Computed values

When In3P2Sb (C2221) is calculated with PBE, the atomic volume is 29.5 Å^3/atom.
We ran revPBE on a 2D slab of VOCl and found that its D(E) averaged from about 0.4 eV below to about 0.4 eV above EF is 0.728 states/eV per atom, its spin polarization near EF is 99.63 % and its max. atomic spin moment ms is 1.497 μB.
When the wurtzite AlAs(10-10) surface (P6_3mc) (14.0 Å film) is calculated with PBE, the surface formation energy is 0.62 J/m².
When the (100) surface of IrPtSi2 (Pmn21) (5.3 Å film) is calculated with r²SCAN, the surface formation energy is 2.01 J/m².